Calculated properties

Task: estimate the DFT-LDA result for the (100) Sc<sub>5</sub>GeTe<sub>4</sub> surface in I4/m, No. 87 (9.1 Å film) (remark: doubtful: it includes the strain energy of another functional's geometry).
Answer: surface energy γ 0.96 J/m²

Task: estimate the hybrid DFT (HSE06) result for the point defect Ca<sub>Mg</sub> in MgHfN<sub>2</sub> in I4<sub>1</sub>/amd, No. 141 (25% Ca).
Answer: lattice parameter a 4.450 Å, c-axis lattice parameter 9.274 Å, ⟨d<sub>NN</sub>⟩ (dopant site, 6-fold coordination) 2.356 Å and per-atom volume change ΔV/V<sub>0</sub> 4.130 %